Computed values

Compound & Case & Theory & Remark & Chain tilt angle from the surface normal [°] \\
\hline
bare NiAl(110) & ordered monolayer of the amine C4H11N (R-NH2 → RNH2*, R = butyl), 4.33 molecules per nm², 1 per cell & rev-vdW-DF2 & this kind of calculation missed its lab check; such tilts were far too large & 46 \\